We ran DFT-PBEsol on Cu(111) and found that its surface energy σ is 1.67 J/m^2. Experimentally, Cu (Fm-3m) has a mean surface energy of 1.7 J/m² (solid-vapor).

We ran DFT-r2SCAN on ScCrC₂(010) (Pmmn, no. 59) and found that its surface energy σ is 2.59 J/m^2.

We ran r²SCAN+rVV10 on orthorhombic BaI₂(102) and found that its surface energy σ is 0.31 J/m^2.

When the (310) surface of RbPd4Sb12 (Im-3) is calculated with DFT-r2SCAN, the surface energy σ is 0.49 J/m^2.

We ran DFT-r2SCAN on CsMnH₃(101̄4) (R3̄m, no. 166) and found that its surface energy σ is 0.25 J/m^2.

When the (211) surface of ZnTe (F-43m) is calculated with DFT-r2SCAN, the surface energy σ is 0.48 J/m^2. In the lab, ZnTe (F-43m) shows a surface energy of 0.56 J/m² ((110) face, fracture energy, fracture experiments).

We ran DFT-r2SCAN on pyrochlore La₂Ti₂O₇(110) and found that its surface energy σ is 0.95 J/m^2.

We ran DFT-r2SCAN on La₂Zr₂O₇ pyrochlore(111) (remark: may be polar) and found that its surface energy σ is 1.49 J/m^2.

We ran DFT-r2SCAN on the (010) surface of HfTa2C3 (Immm) and found that its surface energy σ is 1.79 J/m^2.

We ran r²SCAN+rVV10 on Te₂Se₃Br(100) (P1̄, no. 2) and found that its surface energy σ is 0.17 J/m^2.

When KSbS₂(001) (P2₁/c, no. 14) is calculated with r²SCAN+rVV10, the surface energy σ is 0.29 J/m^2.

We ran DFT-r2SCAN on face-centered tetragonal In(100) and found that its surface energy σ is 0.38 J/m^2. Experimentally, In (I4/mmm) has a mean surface energy of 0.63 J/m² (generally measured just below melting point).

When TiNbAlC(202̄1) (P6₃mc, no. 186) is calculated with DFT-r2SCAN, the surface energy σ is 2.28 J/m^2.

We ran DFT-r2SCAN on Mo₅Mn(001) (P4/mmm, no. 123) and found that its surface energy σ is 2.45 J/m^2.

We ran DFT-r2SCAN on NaAlSi₂N₄(100) (I4̄, no. 82) and found that its surface energy σ is 2.34 J/m^2.

We ran DFT-r2SCAN on Nd₂Co₃Al₉(310) (Cmcm, no. 63) (spin polarisation off) and found that its surface energy σ is 1.61 J/m^2.

When BaRh₃Ga₂(112̄1) (P6/mmm, no. 191) is calculated with DFT-r2SCAN, the surface energy σ is 1.34 J/m^2.

When Mo₂Be(111) (I4/mcm, no. 140) is calculated with DFT-r2SCAN, the surface energy σ is 3.32 J/m^2.

When Mn₂Fe₅Al(100) (I4/mmm, no. 139) is calculated with DFT-r2SCAN, the surface energy σ is 2.14 J/m^2.

When Mg₄CuIn(130) (C2/c, no. 15) is calculated with DFT-r2SCAN, the surface energy σ is 0.77 J/m^2.

When Sc₂GaSn₃(115) (Amm2, no. 38) is calculated with DFT-r2SCAN, the surface energy σ is 0.90 J/m^2.

We ran r²SCAN+rVV10 on LuBiO₃(112̄3) (R3c, no. 161) and found that its surface energy σ is 1.20 J/m^2.

We ran DFT-r2SCAN on Sc₂Ni₃P₄(112) (P4̄m2, no. 115) (spin polarisation off) and found that its surface energy σ is 1.40 J/m^2.

When cubic BAs(331) (F4̄3m, no. 216) is calculated with r²SCAN+rVV10 (remark: may be polar), the surface energy σ is 2.11 J/m^2.

When Sc₆FeSb₂(112̄1) (P6̄2m, no. 189) is calculated with DFT-r2SCAN, the surface energy σ is 1.22 J/m^2.

We ran DFT-r2SCAN on Rb₂RuO₄(101) (Pnma, no. 62) and found that its surface energy σ is 0.26 J/m^2.

We ran DFT-r2SCAN on spinel Y₂MgTe₄(310) and found that its surface energy σ is 0.50 J/m^2.

When SnW₂O₈(010) (P2/c, no. 13) is calculated with DFT-r2SCAN, the surface energy σ is 0.41 J/m^2.

We ran DFT-r2SCAN on the (100) surface of RaYInO4 (Pca21) and found that its surface energy σ is 0.66 J/m^2.

We ran r²SCAN+rVV10 on PbSe₃(100) (P2₁/m, no. 11) and found that its surface energy σ is 0.22 J/m^2.

We ran DFT-r2SCAN on Er₃Cu₄Ge₄(001) (Immm, no. 71) and found that its surface energy σ is 1.62 J/m^2.

When Sr₂LuBiO₆(101̄) (P2₁/c, no. 14) is calculated with DFT-r2SCAN, the surface energy σ is 1.26 J/m^2.